LC-ωPBE-D3(BJ)/SMD//B3LYP-D4 gives the acid-assisted hydrolytic rupture of the Si–Cl bond in SiH(SiH3)2–Cl (a cluster mimicking halogen-etched silicon) by the H3O⁺ ion in aqueous media (3 extra explicit H2O, [etchant] = 1 M, direct route, no adduct) (remark: this method missed its lab check; probably too high, as the hydronium must stay beside the bond) a Gibbs energy barrier at 25 °C (largest rise from the reactants or any minimum reached first) of 109.1 kJ/mol and a log10 of the Eyring rate per bond in s⁻¹ (25 °C, 1 mol/L of etchant) of -6.3. r²SCAN+rVV10 gives the band of the rock of CH3 bonded to Si (mixed with the antisymmetric Si-C stretch of CH3 bonded to Si; the 2nd highest in wavenumber of 3 such; 2 modes per cell) at the reacting site after the step N-H* + SiMe3Cl → N-SiMe3* + HCl on β-Si3N4(0001) (NH2: 6.0 nm⁻², NH: 6.0 nm⁻²) (computational cell 1.5 nm² in area) (remark: such values missed their lab check in r2SCAN+rVV10; the product may have lower forms) a harmonic wavenumber (intensity-weighted mean) of 770 cm-1 and a harmonic wavenumber with D in place of H of 630 cm-1. DD-PBE0 on r²SCAN geometries gives an interstitial Tl atom in amorphous hydrogenated silicon nitride, a-SiN:H, containing 20 at.% H (q = +2 e, Fermi level in mid-gap, arithmetic mean over the global-minimum sites of the cells) (remark: not checked against measurements; the glass is a bond-switching model; charge or spin leaves the guest in some cells; the guest binds to a flaw of the glass in some cells; this method may prefer other sites) a solution energy (against a free Tl atom) of 1.33 eV. transition-state theory on HSE06-D3(BJ)//r²SCAN+rVV10 gives the reaction SiH2Cl2(g) → SiH2Cl* + Cl* (dissociative adsorption; SiH2Cl goes to the Ge atom and Cl to the Si atom) at two bonded surface atoms (bare Si and bare Ge) on otherwise H-covered Si(110) (1.25 nm² cell) (remark: r2SCAN+rVV10 missed its lab check on barriers) a log10 of the rate of crossing the barrier in s⁻¹ (from the gas at 1 Torr, per free site, 400 °C) of 2.7, a log10 of the rate of crossing the barrier in s⁻¹ (from the gas at 1 Torr, per free site, 600 °C) of 2.4, a log10 of the rate of crossing the barrier in s⁻¹ (from the gas at 1 Torr, per free site, 800 °C) of 2.2, a log10 of the rate of crossing the barrier in s⁻¹ (from the gas at 1 Torr, per free site, 1000 °C) of 2.1, a log10 of the rate constant of crossing the barrier in s⁻¹ (from the adsorbed state, 400 °C) of 10.3 and a log10 of the rate constant of crossing the barrier in s⁻¹ (from the adsorbed state, 600 °C) of 10.6. harmonic transition-state theory on r²SCAN+rVV10//rev-vdW-DF2 gives CN(a) → C(a) + N(a) over the Al/Sc-terminated Al3Sc(111) facet (remark: the same calculation in rev-vdW-DF2 missed its lab check on barriers; the surface itself rearranges) a log10 of the forward rate constant in s⁻¹ (200 °C) of 4.6, a log10 of the forward rate constant in s⁻¹ (300 °C) of 6.1 and a log10 of the forward rate constant in s⁻¹ (400 °C) of 7.2. PBEsol gives interstitial S in ordered Hf0.5Zr0.5O2 [Pc, no. 7] (chemically ordered alloy, most stable configuration on the diffusion path) (remark: a rival form or path lies close; not checked against measurements) a relaxation volume (charge +2, Fermi level at the valence band top) of 13.3 Å³ and a relaxation volume (charge +2, Fermi level at the conduction band bottom) of 17.8 Å³. PBE0-D3(BJ)/SMD//B3LYP-D4 gives the aqueous cleavage of the Si-N bond of SiF3-N(SiH3)2 (a cluster model of silicon nitride) by NH2OH (by its O) (with 3 extra explicit water molecules and 1 M etchant, via an associative route) (remark: this method missed its lab check) a Gibbs energy of the third intermediate relative to the separated reactants (adduct, 25 °C) of 26.9 kJ/mol, a Gibbs energy of the fourth transition state relative to the separated reactants (Si-N breaks, 25 °C) of 35.5 kJ/mol and a Gibbs energy of the product complex relative to the separated reactants (25 °C) of -35.7 kJ/mol. PBE0-D3(BJ)//ωB97X-D3(BJ) predicts that the gas-phase dissociative ionization e⁻ + Ni(CO)2(NCMe) → Ni(CO)(NCMe) + CO⁺ + 2 e⁻ (NCMe: acetonitrile) (remark: not checked against measurements) has a thermochemical threshold energy at 0 K of 15.23 eV. HSE06 on r²SCAN geometries gives C-doped SiGe (F-43m, 8.7×10²⁰ cm⁻³, 3.7% of Ge sites substituted) (ordered alloy phase, periodic dopants in the neutral charge state, undoped r2SCAN lattice vectors, spin-orbit effects omitted) (remark: not checked against measurements) an energy of the conduction valley at L relative to the band edge (undoped host) of 0.430 eV and a change on doping in the energy of the conduction valley at L relative to the band edge of -0.099 eV. PBE0-D3(BJ) gives the gas-phase reaction CH2Cl2 → CHCl2 + H a C-H distance to the leaving ligand in the reactant of 1.085 Å, a total Wiberg-Mayer bond order to the leaving ligand of 0.92, a relaxed force constant of the bond that breaks of 549 N/m, a Bader charge on the leaving ligand in the reactant of 0.09 e and an electronic dissociation energy to unrelaxed fragments of 437 kJ/mol. RPBE ΔSCF on r²SCAN+rVV10 geometries gives a C atom (bonded to O and Co; one of 3 alike) of intact adsorbed dicobalt hexacarbonyl tert-butylacetylene on clean RuAl(110) (adsorbed at an areal density of 1.00/nm²) (remark: not checked against measurements; at best metastable, as a reacted form is lower) a core-level C 1s binding-energy shift (relative to C bonded to O and Co in gaseous CCTBA, after adding the adsorbate-free surface's work function) of -2.06 eV. r²SCAN+rVV10 gives a freestanding (100)-oriented film of rocksalt GaN (Fm-3m, 9 cation layers thick) (uncovered surfaces) (remark: not checked against measurements) a spacing between cation layers 1 and 2 (counted from the surface, mean of both faces) of 2.054 Å, a spacing between cation layers 2 and 3 (counted from the surface, mean of both faces) of 2.118 Å, a spacing between cation layers 3 and 4 (counted from the surface, mean of both faces) of 2.107 Å and a spacing between cation layers 4 and 5 (counted from the surface, mean of both faces) of 2.108 Å.